crystal  symmetry  method  result
TcGe2  No. 139  DFT-r2SCAN  ρ_calc 9.15 g/cm³; energy above the convex hull of competing phases 217 meV per atom; cohesive energy (E_coh) 4.65 eV/atom; N(EF) 0.62 per eV per atom
ordered Hf0.5Zr0.5O2  No. 2  DFT-r2SCAN  ρ_calc 7.94 g/cm³; energy above the convex hull of competing phases 1 meV per atom; cohesive energy (E_coh) 7.68 eV/atom
Ga3Ag5Ba2  No. 115  DFT-r2SCAN  ρ_calc 7.18 g/cm³; energy above the convex hull of competing phases 24 meV per atom; cohesive energy (E_coh) 2.98 eV/atom; N(EF) 0.39 per eV per atom
LiRhAl2  P-3m1  DFT-r2SCAN  ρ_calc 4.52 g/cm³; cohesive energy (E_coh) 4.19 eV/atom; N(EF) 0.435 per eV per atom